Computed values

r2SCAN predicts that a Si dangling bond (backed by three Si, a centre of the Pb family) near the interface of SiO2 on Si(001) (0.9 Å into the Si from interface 1, total charge +1, reaction: Si-H + H in a bond of the channel → bare Si + H2) (remark: one path at one site in one model; the H2 is bound to the site; may include a change elsewhere in the stack; the same calculation in HSE06 missed its lab check) has a relative energy of the initial configuration (zero: isolated neutral dangling bond + gaseous H2 + hole at the top of the Si valence band) of -0.41 eV, a relative energy of the transition state (zero: isolated neutral dangling bond + gaseous H2 + hole at the top of the Si valence band) of 0.72 eV and a final-state energy EFS measured from the separated neutral dangling bond, gas-phase H2 and hole at the top of the Si valence band of 0.44 eV.
HSE06 gives Si dangling bond back-bonded to two Si and one O near the Al2O3/Si(001) interface (0.6 Å into the Si from interface 1, the upper (001) face of Si against Al2O3, total charge +1, reaction: Si-H + H on an anion → bare Si + H2) (remark: one path at one site in one model; this method missed its lab check) a relative energy of the initial configuration (zero: isolated neutral dangling bond + gaseous H2 + hole at the top of the Si valence band) of -1.56 eV and a relative energy of the transition state (zero: isolated neutral dangling bond + gaseous H2 + hole at the top of the Si valence band) of -0.34 eV.